First-principles data

With r2SCAN+rVV10, we obtain for TaKSeS (P6₃mc) (no spin) a formation enthalpy of -1.2 eV per atom.
With DFT (PBEsol), we obtain for the (111) surface of calcium palladium boride (Ca₂Pd₆B) (Fm3̄m) a specific surface energy of 1.4 J m-2.
With DFT (r2SCAN), we obtain for vanadium oxide (V₁₂O₁₉) (P2) a mass density of 4.52 g cm⁻³, an energy above the lowest-energy combination of other phases of 101 meV/atom, a cohesive energy Ec of 6.11 eV per atom and a DOS at the Fermi level of 0.35 per eV per atom.
Calculations on silver cadmium aluminum oxide (AgCd₂AlO₄) (I4̄) with DFT (r2SCAN) yield a modulus of rigidity (G) of 17 GPa and a Young's modulus E of 47 GPa.